Calculated properties

ordered Hf0.5Zr0.5CuSi2 (P4mm, tetragonal) was studied in DFT-r2SCAN, where its interband ε_2 at 0.5 eV equals 32, its interband ε_2 at 0.75 eV equals 22, its interband ε_2 at 1 eV equals 23, its interband ε_2 at 1.25 eV equals 22, its interband ε_2 at 1.5 eV equals 26 and its interband ε_2 at 2 eV equals 22.